Computed values

- Sn3Mn4Ca4Ge (space group I4mm): HSEsol (remark: not the ground state; doubtful) volume 24.7 Å³/atom
- GaCdSbSe (space group R3m): DFT (r2SCAN) volume 28.8 Å³/atom
- InKC2O6 (space group R-3): DFT-PBEsol (remark: doubtful) mean electron effective mass 0.92 m_e
- SrRhF6 (space group R-3): CHGNet 0.3.0 (machine-learned potential) lowest optical phonon at the zone centre (negative if imaginary) 85.90 cm⁻¹
- AlZnY2 (space group Fm-3m): hybrid DFT (HSE06) calculated band gap 0.00 eV
- 8H-zinc(II) sulfide (space group P6_3mc), (11-20) plane strained biaxially by -0.8%: DFT (r2SCAN) energy relative to the unstrained cell 1.094 meV/atom, mean in-plane stress, positive in tension -1.120 GPa
- PdCuSc2 (space group Fm-3m): PET-MAD-S 1.6 (machine-learned potential) (remark: without LO-TO splitting) highest zone-center phonon frequency 235 cm-1
- MoWO6 (space group R3m), -1% strain applied along the [0001] axis: MS2 calculated smallest direct gap 2.387 eV
- Al2NiPtTi2 (space group P-6m2): DFT (LDA) formation energy -0.72 eV/atom
- Ga2SrSe2Te2 (space group Cccm): vdW-DF3-opt1 formation energy -0.91 eV/atom
- ZrAu3NaTe4 (space group P-43m): AM05+SOC (remark: doubtful: it includes the strain energy of another functional's geometry) formation energy -0.44 eV/atom
- InAlN2 (space group P-4m2): DFT-PBEsol (remark: doubtful) mean electronic relative permittivity 6.400, long-wavelength refractive index (mean over directions) 2.530